Calculated properties

According to RPBE on rescaled r²SCAN geometries, a free-standing 1.45 nm thick (010) film of TiSi (No. 62) (number of atomic layers: 8, T: 300 K, transport axis: [001]) (remark: not checked against measurements) has a conductance per unit width in the ballistic limit of 4.61 G₀/nm, a ballistic conductance per unit cross-sectional area of 0.243 ×10¹⁵ S/m², a ballistic conductance per unit area normalised by its bulk value of 1.04 and a bulk-normalized conductivity (CRTA, same τ as bulk) of 0.601. According to GGA-PBEsol, the band of the symmetric N-C stretch of CH3 bonded to N (one mode per cell) at the reacting site after the step SiMe3(NMe2) → SiMe3* + NMe2* on clean Cu(100) (computational cell 1.0 nm² in area) (remark: not checked against measurements; the product may have lower forms) has an IR band intensity per simulation cell (electric field along the surface normal) of 8.4 km/mol. At the r²SCAN level, Ag on In's site in zinc-blende InP (F-43m) (net spin 2 μB at charge 0 and 1 μB at charge -1) (remark: such energies were too low in their lab check) shows an Eem for electron capture at q = 0 (vertical, if radiative) of 0.69 eV, a vertical defect-to-conduction-band transition energy, initial charge -1 of 0.85 eV, an Eem for hole capture at q = -1 (vertical, if radiative) of 0.18 eV and an E_opt (vertical), hole photoionization to the valence band from charge 0 of 0.34 eV. According to r²SCAN, RhSi (No. 198) (B20 structure, (001)[100] shear, other stresses relaxed) has a ΔV/V0 at shear strain γ = 1.4% of 0.0 %, a ΔV/V0 at shear strain γ = 3.5% of 0.1 %, a ΔV/V0 at shear strain γ = 7% of 0.2 %, a ΔV/V0 at shear strain γ = 10.5% of 0.5 %, a ΔV/V0 at shear strain γ = 14% of 0.9 % and a ΔV/V0 at shear strain γ = 15.8% of 1.2 %.